Simulation summary

With DFT-HSE06, we obtain for C(O) in baddeleyite-type HfO2 (O site with CN = 3, charge q = +4, C off-site after optimization, akin to a close interstitial–vacancy pair) a distance r(C–O) to the 4th nearest O (counting atoms neighbouring C or its site before relaxation) of 2.77 Å, a longitudinal spring constant between carbon and its 4th nearest oxygen atom among the neighbors of its relaxed and initial positions of 0.7 eV/Å², a distance r(C–O) to the 5th nearest O (counting atoms neighbouring C or its site before relaxation) of 2.83 Å and a longitudinal spring constant between carbon and its 5th nearest oxygen atom among the neighbors of its relaxed and initial positions of 1.3 eV/Å².